interstitial H in amorphous In-Ga-Zn oxide (In:Ga:Zn = 5:1:6) (charge -1, as a hydroxyl whose O is bonded to Ga at 2.06 Å, Zn at 2.30 Å, In at 2.35 Å, with the next O 2.49 Å from H) was studied in DFT-r2SCAN (remark: a learned potential made the glass; this method's wavenumbers just missed their lab check), where its harmonic O-H stretch wavenumber equals 3669 cm-1, its O-H bond length equals 0.970 Å and its Bader charge of H equals 0.57 e.
Pd₂N (Pnnm) was studied in optB88-vdW//rev-vdW-DF2 (remark: not checked against measurements; counts from a falsely ferromagnetic state of an element; has imaginary modes), where its harmonic enthalpy of formation at 298 K (from solid Pd and N2 gas at 1 bar) equals 0.567 eV/atom.